Simulation summary

At the GGA-PBE level, Al6Ni2Co (P-3m1) shows a crystallographic density D_x of 4.095 g/cm³, an average nearest-neighbor distance ⟨d_NN⟩ of 2.448 angstrom, a unit-cell parameter a of 4.011 angstrom, a c of 9.843 angstrom and an average distance from the Al site to the atoms in its nearest-neighbour shell of 2.580 angstrom.

At the GGA-PBE level, AuNaCl2 (P3m1) shows a crystallographic density D_x of 4.273 g/cm³, an average nearest-neighbor distance ⟨d_NN⟩ of 2.623 angstrom, a unit-cell parameter a of 4.443 angstrom, a c of 6.611 angstrom and an avg. NN distance at the Au site (4 neighbors) of 2.637 angstrom.